DFT results

monoclinic Ba₂GeTe₄ in P2₁/m
functional: PBEsol
remark: doubtful
electron effective mass: 0.57 m_e

tetragonal Ta₂Ti₂GeSi in P4mm, constrained to the Ta₂V₂GeSi lattice
functional: r2SCAN
density of states within about 0.2 eV of the Fermi level: 0.518 states/eV per atom
Drude plasma energy (mean over directions): 4.264 eV
Drude plasma energy (in the basal plane): 4.779 eV
Drude plasma energy (along c): 2.979 eV
resistivity times mean free path, ρλ (mean over directions): 13.05 10⁻¹⁶ Ω m²
resistivity times mean free path, ρλ (in the basal plane): 10.37 10⁻¹⁶ Ω m²

tetragonal KLi₂SeCl in I4mm
functional: HSE06
volume: 24 Å³/atom

Zr2HgN in Cmcm, on the lattice of Zr2ZnN
functional: r2SCAN
mean distance to the nearest neighbour: 2.356 Å
mean distance from the Hg site to its 2 nearest neighbours: 2.732 Å

tetragonal CdNi₂Si₂ in I4/mmm
functional: PET-OMat-S (machine-learned potential)
lowest optical phonon at the zone centre (negative if imaginary): 70.44 cm⁻¹

tetragonal Zr₃TaSi₄Te₄ in I4mm
functional: SevenNet-l3i5 (machine-learned potential)
remark: doubtful: it includes the strain energy of another functional's geometry
energy of mixing from TaSiTe and ZrSiTe in the P4/nmm structure: 11.43 meV/atom

Al2BNP2 in Cm
functional: r2SCAN
volume: 14 Å³/atom

trigonal Ga₅AlSb₅As in P3m1
functional: PET-MAD-S 1.6 (machine-learned potential)
bulk modulus: 53 GPa

orthorhombic TaRh₂ in Cmcm
functional: PBEsol
computed band gap: 0.0 eV

tetragonal CuAsN₂ in I-42d
functional: PET-OMAD-S (machine-learned potential)
volume: 11 Å³/atom

Ga5AlP4As2 in P3m1
functional: r2SCAN+D3(BJ)
electron effective mass: 0.25 m_e

rhombohedral TiAl₄ in R-3m
functional: MS1
computed band gap: 0.0 eV

BaHfP2O8 in P-3m1
functional: r2SCAN
electron effective mass: 0.75 m_e

trigonal Na₂Ta₂SeS₃ in P3m1
functional: PBEsol
bulk modulus: 82 GPa

orthorhombic Ti₂Ir₂Rh₃Pt in Fmmm
functional: HSE06
longitudinal speed of sound in a polycrystal: 6.028 km/s
transverse speed of sound in a polycrystal: 3.506 km/s
elastic Debye temperature: 480.4 K

orthorhombic BaAu₂Si in Pmmn
functional: PBEsol
bulk modulus: 51 GPa

tetragonal HfZrB₂ in P4/mmm
functional: PBEsol
volume: 14 Å³/atom

Rb6Te2SeS in P3
functional: HSE06
computed smallest direct gap: 2.760 eV

CuAu-ordered GaAlN₂, at 16 gigapascals
functional: PBEsol
remark: without LO-TO splitting
highest zone-center phonon: 748 cm-1

trigonal Ru₃Sb₂ in P-3m1
functional: LDA
remark: doubtful: it includes the strain energy of another functional's geometry
formation energy: 0.4 eV/atom

triclinic Rb₂Sb₂SSe₃ in P1
functional: r2SCAN
electron effective mass: 0.53 m_e

Th3P4-type Hf₃N₄, uniaxial strain ε = +1.5% along [110]
functional: r2SCAN
energy relative to the unstrained cell: 1.897 meV/atom
uniaxial stress, positive in tension: 3.525 GPa

BeO in P42/mnm, +2.4% biaxial strain in the (001) plane
functional: r2SCAN
energy relative to the unstrained cell: 10.29 meV/atom
mean in-plane stress, positive in tension: 9.860 GPa

orthorhombic HfSnO₄ in Pmn2₁
functional: PET-OMAD-S (machine-learned potential)
bulk modulus: 191 GPa

rhombohedral Mg₃ZnSTe₃ in R3m
functional: MACE-MPA-0 (machine-learned potential)
volume: 30 Å³/atom

monoclinic Pb₄O₂SBr₂ in C2/m
functional: evGW0@r2SCAN
computed band gap: 2.7 eV

hexagonal LaInO₃ in P6₃/mmc, at 8 gigapascals
functional: r2SCAN
lattice constant a: 3.776 Å
lattice constant c: 12.09 Å
density: 6.710 g/cm³
mean distance to the nearest neighbour: 2.141 Å
shortest distance from In to its first shell of neighbours: 2.046 Å
longest distance from In to its first shell of neighbours: 2.180 Å

tetragonal ScZr₂Al in P4/mmm
functional: LDA
volume: 20 Å³/atom

tetragonal ScAu₂Zn in P4/mmm
functional: PBEsol
resistivity times mean free path, ρλ (mean over directions): 10.50 10⁻¹⁶ Ω m²
resistivity times mean free path, ρλ (in the basal plane): 10.61 10⁻¹⁶ Ω m²
resistivity times mean free path, ρλ (along c): 10.29 10⁻¹⁶ Ω m²
Poisson's ratio (Hill average): 0.382
longitudinal speed of sound in a polycrystal: 3.690 km/s
transverse speed of sound in a polycrystal: 1.613 km/s

orthorhombic Ti₄TaV₃Mn₂ in Amm2, uniaxial strain ε = +3% along [100]
functional: PET-OMAD-S (machine-learned potential)
volume: 14 Å³/atom

cubic MgYPdAu in F-43m
functional: MS2
volume: 19 Å³/atom

Sc3GaO6 in R-3
functional: r2SCAN
highest zone-centre vibration of the computed cell: 693.3 cm⁻¹